[r2SCAN] La2MgAg4Al3 in No. 115: nearest neighbours (Ag–Al) = 2.54 Å, nearest neighbours (Mg–Ag) = 2.68 Å, nearest neighbours (La–Ag) = 3.41 Å
[r2SCAN] Tl2PaTaO8 in No. 65: nearest neighbours (Ta–O) = 1.98 Å, nearest neighbours (Pa–O) = 2.10 Å, nearest neighbours (Tl–O) = 2.21 Å
[r2SCAN] CaPtGeSi2 in I4mm: nearest neighbours (Pt–Si) = 2.39 Å, nearest neighbours (Pt–Ge) = 2.47 Å, nearest neighbours (Ca–Ge) = 3.18 Å
[r2SCAN] Li2HgZnCl6 in No. 146: nearest neighbours (Zn–Cl) = 2.38 Å, nearest neighbours (Li–Cl) = 2.51 Å, nearest neighbours (Hg–Cl) = 2.56 Å
[r²SCAN+rVV10] C18H34N4NiO14 in No. 2: nearest neighbours (Ni–O) = 2.02 Å
[r2SCAN] Sr4N2ClF in R-3m: nearest neighbours (Sr–N) = 2.59 Å, nearest neighbours (Sr–F) = 2.77 Å, nearest neighbours (Sr–Cl) = 3.12 Å
[r²SCAN+rVV10] Ca4As3 in No. 220: nearest neighbours (Ca–As) = 2.96 Å
[r2SCAN] Y5Cu2Au3Al15 in I4mm: nearest neighbours (Cu–Al) = 2.33 Å, nearest neighbours (Au–Al) = 2.45 Å, nearest neighbours (Y–Al) = 3.09 Å
[r²SCAN+U+rVV10] CuFeI2Cl2 in C2: nearest neighbours (Fe–Cl) = 2.24 Å, nearest neighbours (Cu–Cl) = 2.30 Å, nearest neighbours (Fe–I) = 2.56 Å
[r²SCAN+U] BaMn2CmO5 in No. 123: nearest neighbours (Mn–O) = 2.02 Å, nearest neighbours (Cm–O) = 2.48 Å, nearest neighbours (Ba–O) = 2.81 Å
[r2SCAN] Li2ScPaSe4 in No. 10: nearest neighbours (Li–Se) = 2.73 Å, nearest neighbours (Sc–Se) = 2.76 Å, nearest neighbours (Pa–Se) = 2.85 Å
[r²SCAN+rVV10] Sc2SbTe in No. 123: nearest neighbours (Sc–Sb) = 2.93 Å, nearest neighbours (Sc–Te) = 2.93 Å
[r²SCAN+rVV10] CaBi in P4/mmm: nearest neighbours (Ca–Bi) = 3.41 Å
[r2SCAN] K2MgBe2Se4 in C2/m: nearest neighbours (Be–Se) = 2.19 Å, nearest neighbours (Mg–Se) = 2.67 Å, nearest neighbours (K–Se) = 3.31 Å
[r2SCAN] beta-magnesium sulfate: nearest neighbours (S–O) = 1.46 Å, nearest neighbours (Mg–O) = 2.01 Å
[r2SCAN] TiPt14Cu in No. 123: nearest neighbours (Ti–Pt) = 2.72 Å, nearest neighbours (Pt–Cu) = 2.73 Å, nearest neighbours (Pt–Pt) = 2.73 Å
[r2SCAN] Mg2Pd3Pt in No. 65: nearest neighbours (Mg–Pd) = 2.69 Å, nearest neighbours (Pd–Pt) = 2.75 Å
[r²SCAN+rVV10] RbTlSn2Br6 in No. 15: nearest neighbours (Sn–Br) = 2.67 Å, nearest neighbours (Tl–Br) = 3.30 Å, nearest neighbours (Rb–Br) = 3.40 Å
[r²SCAN+rVV10] C10H10Ag3N3O12S2 in No. 7: nearest neighbours (O–H) = 0.98 Å, nearest neighbours (N–H) = 1.04 Å, nearest neighbours (C–H) = 1.08 Å, nearest neighbours (O–N) = 1.25 Å, nearest neighbours (C–O) = 1.26 Å, nearest neighbours (C–C) = 1.36 Å
[r²SCAN+rVV10] LiGeBr3 in No. 161: nearest neighbours (Ge–Br) = 2.57 Å, nearest neighbours (Li–Br) = 2.64 Å
[r2SCAN] Ti4Ta3 in No. 11: nearest neighbours (Ta–Ta) = 2.79 Å, nearest neighbours (Ti–Ti) = 2.79 Å
[r2SCAN] Fe2Pt9Ga in No. 123: nearest neighbours (Fe–Pt) = 2.74 Å, nearest neighbours (Pt–Pt) = 2.74 Å, nearest neighbours (Pt–Ga) = 2.75 Å
[r2SCAN] Sc5Co2AgIn2 in No. 127: nearest neighbours (Sc–Co) = 2.47 Å, nearest neighbours (Sc–Ag) = 2.93 Å, nearest neighbours (Co–In) = 3.00 Å
[r2SCAN] Ca5Mg4In in No. 123: nearest neighbours (Ca–In) = 3.34 Å, nearest neighbours (Ca–Mg) = 3.42 Å